Crystal	Space group	Functional	Remark	Effective mass of electrons [m_e]
scandium orthotantalate (ScTaO$_4$)	Cmc2$_1$, orthorhombic	DFT-PBEsol	doubtful	2.02